DFT results

Formula	Space group	Method	Result
Fe2GdMgO6	P1	r2SCAN+U shifted to the HSE06 gap	static refractive index n(0) 2.70; electronic contribution to the dielectric constant 7.28; 589 nm refractive index 2.92; optical anisotropy Δn in the long-wavelength limit 0.230; double refraction for 589 nm light 1.089; photon energy at which the direct absorption coefficient reaches 1 μm⁻¹ 1.51 eV
F3O3Rb3Te	R3	r2SCAN shifted to the HSE06 gap	static refractive index n(0) 1.57; electronic contribution to the dielectric constant 2.46; 589 nm refractive index 1.58; optical anisotropy Δn in the long-wavelength limit 0.014; double refraction for 589 nm light 0.015; Abbe number 51
Cu3Li3S8Ta2	I222	r2SCAN shifted to the HSE06 gap	static refractive index n(0) 2.26; electronic contribution to the dielectric constant 5.10; 589 nm refractive index 2.39; optical anisotropy Δn in the long-wavelength limit 0.228; double refraction for 589 nm light 0.275; Abbe number 12
ordered Mg0.25Hg0.75Te	P-43m	r2SCAN shifted to the HSE06 gap + SOC	static refractive index n(0) 3.38; electronic contribution to the dielectric constant 11.4; 589 nm refractive index 3.74; photon energy at which the direct absorption coefficient reaches 1 μm⁻¹ 0.52 eV; calculated onset–gap separation (E_onset − E_gap) 0.00 eV; photon energy at which the direct absorption coefficient reaches 10 μm⁻¹ 1.92 eV
Ho2O2S	P-3m1	r2SCAN shifted to the HSE06 gap	static refractive index n(0) 2.16; electronic contribution to the dielectric constant 4.66; 589 nm refractive index 2.21; optical anisotropy Δn in the long-wavelength limit 0.002; double refraction for 589 nm light 0.000; Abbe number 31
α-Na2O4U	-	r2SCAN shifted to the HSE06 gap + SOC	static refractive index n(0) 1.88; electronic contribution to the dielectric constant 3.52; 589 nm refractive index 1.92; optical anisotropy Δn in the long-wavelength limit 0.201; double refraction for 589 nm light 0.229; Abbe number 27
Ca3Na2PaTe6	C2/m	r2SCAN+rVV10 shifted to the HSE06 gap	static refractive index n(0) 2.35; electronic contribution to the dielectric constant 5.51; 589 nm refractive index 2.48; optical anisotropy Δn in the long-wavelength limit 0.039; double refraction for 589 nm light 0.050; photon energy at which the direct absorption coefficient reaches 1 μm⁻¹ 3.51 eV
Eu3O12Sb5	I-43m	r2SCAN shifted to the HSE06 gap	static refractive index n(0) 2.17; electronic contribution to the dielectric constant 4.70; 589 nm refractive index 2.54; photon energy at which the direct absorption coefficient reaches 1 μm⁻¹ 2.30 eV; calculated onset–gap separation (E_onset − E_gap) 0.02 eV; photon energy at which the direct absorption coefficient reaches 10 μm⁻¹ 2.32 eV
AlMoO8W2	P2/c	r2SCAN+U shifted to the HSE06 gap	static refractive index n(0) 2.44; electronic contribution to the dielectric constant 5.97; 589 nm refractive index 2.47; optical anisotropy Δn in the long-wavelength limit 0.123; double refraction for 589 nm light 0.288; photon energy at which the direct absorption coefficient reaches 1 μm⁻¹ 1.62 eV
AlCa6Cr3O24Si6	C2/c	r2SCAN+U shifted to the HSE06 gap	static refractive index n(0) 1.78; electronic contribution to the dielectric constant 3.16; 589 nm refractive index 1.80; optical anisotropy Δn in the long-wavelength limit 0.006; double refraction for 589 nm light 0.007; Abbe number 57
MoNa2O8PTb	Ibca	r2SCAN shifted to the HSE06 gap	static refractive index n(0) 1.74; electronic contribution to the dielectric constant 3.01; 589 nm refractive index 1.76; optical anisotropy Δn in the long-wavelength limit 0.046; double refraction for 589 nm light 0.048; Abbe number 39
Ba6Nb2O11	P1	r2SCAN shifted to the HSE06 gap	static refractive index n(0) 1.99; electronic contribution to the dielectric constant 3.94; 589 nm refractive index 2.03; optical anisotropy Δn in the long-wavelength limit 0.019; double refraction for 589 nm light 0.020; Abbe number 32
Na2ScSbSe4	P2/m	r2SCAN+rVV10 shifted to the HSE06 gap	static refractive index n(0) 2.98; electronic contribution to the dielectric constant 8.88; 589 nm refractive index 3.73; optical anisotropy Δn in the long-wavelength limit 0.480; double refraction for 589 nm light 1.243; photon energy at which the direct absorption coefficient reaches 1 μm⁻¹ 2.03 eV
La2O7Pt2	Fd-3m	r2SCAN shifted to the HSE06 gap	static refractive index n(0) 2.43; electronic contribution to the dielectric constant 5.92; 589 nm refractive index 2.56; photon energy at which the direct absorption coefficient reaches 1 μm⁻¹ 3.01 eV; calculated onset–gap separation (E_onset − E_gap) 0.50 eV; photon energy at which the direct absorption coefficient reaches 10 μm⁻¹ 3.86 eV
O9P3Ru	P21/c	r2SCAN shifted to the HSE06 gap	static refractive index n(0) 1.62; electronic contribution to the dielectric constant 2.61; 589 nm refractive index 1.66; optical anisotropy Δn in the long-wavelength limit 0.057; double refraction for 589 nm light 0.072; photon energy at which the direct absorption coefficient reaches 1 μm⁻¹ 2.51 eV
Bi2Cs3PuTe6	C2/m	r2SCAN+rVV10 shifted to the HSE06 gap	static refractive index n(0) 2.69; electronic contribution to the dielectric constant 7.24; 589 nm refractive index 2.97; optical anisotropy Δn in the long-wavelength limit 0.217; double refraction for 589 nm light 0.336; photon energy at which the direct absorption coefficient reaches 1 μm⁻¹ 2.38 eV